First-principles data

When tris(dimethylamino)silane adsorbed on a full inhibitor layer of (dimethylamino)trimethylsilane (bound by SiMe3(NMe2) → SiC5H14N* + ½ H2; 1.9 per nm²) on bare (0001) face of ruthenium (1.57 nm² cell) is calculated with transition-state theory on r2SCAN+rVV10 (remark: not checked against measurements; with estimated vibrations), the log10 of the rate constant of molecular desorption in s⁻¹ (150 °C) is 12.8.
When tetraisopropoxohafnium adsorbed on a full inhibitor layer of (dimethylamino)trimethylsilane (bound by SiMe3(NMe2) + H* → SiC3H9* + C2H7N; 2.8 per nm²) on amorphous SiO2 surface with an OH density of 4.1 nm⁻² (1.45 nm² cell) is calculated with transition-state theory on rev-vdW-DF2//r2SCAN+rVV10 (remark: not checked against measurements; one patch of a glass that a learned potential made; the slab has a lower form; with estimated vibrations), the log10 of the rate constant of molecular desorption in s⁻¹ (150 °C) is 12.1.
We ran transition-state theory on ωB97M-V//r2SCAN+rVV10 on Mo(CO)6 adsorbed on H-terminated Si(100)-(2×1), one H per surface dimer atom (1.18 nm² cell) (remark: not checked against measurements) and found that its log10 of the rate constant of molecular desorption in s⁻¹ (150 °C) is 11.9 and its log10 of the rate constant of molecular desorption in s⁻¹ (250 °C) is 12.8.
When tetrakis(dimethylamido)hafnium adsorbed on a full inhibitor layer of butanal (bound by butanal → C4H8O*; 0.9 per nm²) on amorphous Si3N4 with 4.3×10¹⁴ cm⁻² NH2 and 4.3×10¹⁴ cm⁻² NH (1.16 nm² cell) is calculated with transition-state theory on HSE06-D3(BJ)//r2SCAN+rVV10 (remark: not checked against measurements; one patch of a glass that a learned potential made; the slab has a lower form; with estimated vibrations), the log10 of the rate constant of molecular desorption in s⁻¹ (150 °C) is 10.7.